We ran PBE on ScRh4Al4Si4 (space group I4/mmm) and found that its mass per unit volume is 5.86 g/cm^3 and its cohesive energy E_c is 5.19 eV per atom.